compound  symmetry  observed  functional  bulk modulus K [GPa]
CuI  Pnma, orthorhombic  CuI (F-43m): bulk modulus 35.5 GPa  r²SCAN  26
Ag<sub>6</sub>Ge<sub>2</sub>SiS<sub>9</sub>  Cc, monoclinic  -  r2SCAN+rVV10  44